DFT results

scheelite-type SmAsO$_4$ was studied in DFT-r2SCAN, where its n(O 2p) per atom summed over filled states equals 4.9 and its occupied O 2p band centre relative to the VBM equals -2.17 eV.

SrCa$_2$WO$_6$ (space group R3) was studied in DFT-r2SCAN, where its n(W 5d) per atom summed over filled states equals 3.0, its occupied W 5d band centre relative to the VBM equals -3.83 eV, its n(O 2p) per atom summed over filled states equals 5.1 and its occupied O 2p band centre relative to the VBM equals -1.75 eV.

Within DFT-r2SCAN, La2ScAlS6 (space group P21/c) is found to have a n(La 5d) per atom summed over filled states of 1.7, a n(La 4f) per atom summed over filled states of 0.2, an occupied La 4f band centre relative to the VBM of -1.49 eV, a n(Sc 3d) per atom summed over filled states of 1.6, a n(Al 3p) per atom summed over filled states of 1.7 and a n(S 3p) per atom summed over filled states of 4.8.

Within r2SCAN+U, TaVF6 (space group R-3m) is found to have a n(Ta 5d) per atom summed over filled states of 2.4, an occupied Ta 5d band centre relative to the VBM of -6.04 eV, a n(V 3d) per atom summed over filled states of 3.3, an occupied V 3d band centre relative to the VBM of -1.77 eV, a n(F 2p) per atom summed over filled states of 5.6 and an occupied F 2p band centre relative to the VBM of -7.63 eV.

Within DFT-r2SCAN, Sr$_3$Pd$_8$Zn (space group R3m) is found to have a n(Pd 4d) per atom summed over filled states of 9.5, a centre of gravity of the occupied Pd 4d states with respect to the Fermi energy of -2.48 eV, a n(Zn 3d) per atom summed over filled states of 10 and a centre of gravity of the occupied Zn 3d states with respect to the Fermi energy of -7.05 eV.

Within r2SCAN+rVV10, TlBaNbS$_4$ (space group Pnma) is found to have a n(S 3p) per atom summed over filled states of 4.7 and an occupied S 3p band centre relative to the VBM of -1.75 eV.

Ag$_5$BiO$_4$ (space group P2$_1$/c) was studied in DFT-r2SCAN, where its n(Ag 4d) per atom summed over filled states equals 9.7, its occupied Ag 4d band centre relative to the VBM equals -3.29 eV, its n(Bi 6s) per atom summed over filled states equals 1.7, its occupied Bi 6s band centre relative to the VBM equals -8.79 eV, its n(Bi 6p) per atom summed over filled states equals 1.4 and its occupied Bi 6p band centre relative to the VBM equals -4.27 eV.

Within DFT-r2SCAN, Na4Al3Ta(PO4)6 (space group P1) is found to have a n(Al 3p) per atom summed over filled states of 0.8, an occupied Al 3p band centre relative to the VBM of -5.72 eV, a n(Ta 5d) per atom summed over filled states of 2.4, an occupied Ta 5d band centre relative to the VBM of -5.06 eV, a n(P 3p) per atom summed over filled states of 1.1 and an occupied P 3p band centre relative to the VBM of -5.42 eV.